## CdI2-type magnesium dibromide, 2D slab, 2 layers
HSE06@PBE results
electron affinity: 2.25 eV

## CaSrO2(11-20) (P-6m2, #187), 5.1 Å film
DFT-PBE results
electron affinity: 1.51 eV

## orthorhombic tridymite (SiO2) (C2221), (110) surface, 13.2 Å film
DFT-PBEsol results
electron affinity: 5.17 eV
expt.: SiO2 (amorphous): electron affinity 0.9 eV (298 K)

## chalcopyrite CuInS2 (I-42d), (110) surface, 3.9 Å film
PBE+D4 results
electron affinity: 4.00 eV
expt.: CuInS2 (chalcopyrite, I-42d): electron affinity 4.04 eV

## GaAlNAs (P3m1), (11-20) surface, 3.6 Å film
DFT-PBEsol results
electron affinity: 3.28 eV

## yttrium orthoniobate (YNbO4) (P2/c, #13), (0 0 1)-oriented surface, 5.3 Å film
DFT-PBEsol results
electron affinity: 3.17 eV

## SnGeSeTe (R3m), (11-20) surface, 19.1 Å film
DFT-PBE results
electron affinity: 4.12 eV

## TiZrHf2S8 (C2/m, #12), 2D slab, 1 layer
PBE+D3(BJ) results
electron affinity: 5.56 eV

## ZnTe (P6422), (10-10) surface, 13.5 Å film
DFT-PBE results
electron affinity: 4.04 eV
expt.: ZnTe (F-43m): electron affinity 3.5 eV (300 K)

## Na2CsBO3, film, in (100) orientation,, about 9 Å thick, with Se for the outermost O
DFT-PBE results
electron affinity: 1.69 eV

## diarsenic triselenide (As2Se3), neutral Se vacancy (site 1 of 3) in a sheet, 30-atom cell
DFT-PBE results
remark: doubtful
electron affinity: 4.36 eV

## wurtzite indium monoarsenide(10-10), 14.9 Å film
DFT-PBEsol results
electron affinity: 4.44 eV
expt.: InAs (cubic, F-43m): electron affinity 4.9 eV